{"formula": "film of Zr₃Ir on a-ZrO₂", "xc": "r²SCAN", "remark": "a learned potential made the glass; this method failed a lab check: effective work function on HfO₂", "effective work function [eV]": 3.68}
{"formula": "Im-3m Nb(110) on Fd-3m ZnAl2O4(110)", "xc": "r2SCAN+rVV10", "shortest distance across [Å]": 2.16, "interface dipole [eV]": 0.377}